Computed values

Q: What does HSE06 give for a Si dangling bond back-bonded to three O atoms near the Si(001)/SiO₂ interface, model 2 (2.6 Å into the amorphous SiO2 from interface 1, total charge 0, reaction: Si-H + H2S → Si-SH + H2) (remark: one path at one site in one model; not checked against measurements)?
A: The initial-state energy EIS referenced to the isolated neutral passivated dangling bond and H₂S(g) is 0.23 eV and the relative energy of the final state (zero = neutral passivated site alone + H₂S gas) is 0.48 eV.